Simulation summary

| Compound | Case | Functional | Shortest B–O distance among the neighbors of B and of its initial site [Å] | Stretching constant k(B–O) for the nearest O among atoms neighboring B or its starting site [eV/Å²] | Distance r(B–O) to the 2nd nearest of the O atoms adjacent to B or to its site before relaxation [Å] | Longitudinal force constant between B and the 2nd nearest of the O atoms neighboring it or its starting site [eV/Å²] | 3rd shortest B–O distance, counting neighbors of B and of its unrelaxed position [Å] | B–O bond-stretching force constant (3rd closest O atom among the neighbours of B and of its original site) [eV/Å²] |
|---|---|---|---|---|---|---|---|---|
| c-In2O3 | boron replacing indium, In position with site symmetry C2, charge state q = +2, B off-centre in the optimised geometry | hybrid DFT (HSE06) | 1.45 | 13.7 | 1.49 | 11.6 | 1.51 | 6.4 |